First-principles data

## Ag2ZnP2O7 (P4_2/mnm, tetragonal)
HSE06 results
computed band gap: 4.04 eV

## NbSb2 (C2/m)
PBEsol, quasi-harmonic to first order results
average linear thermal expansion coefficient at 300 K (PBEsol): 7.9 ppm/K
average α_L (PBEsol, 300–1000 K): 8.2 ppm/K
thermodynamic Gruneisen parameter γ_th from PBEsol at T = 300 K: 1.40